Computed values

Compound & Space group & Theory & Remark & ΔE_mix vs. C2/m Y2CoGa2 and C2/m Y2CoIn2 [meV per atom] \\
\hline
monoclinic Y4Co2InGa3 & Cm, no. 8 & DFT (PBEsol) & doubtful: the cell and its end members may not have kept one structure & 18.90 \\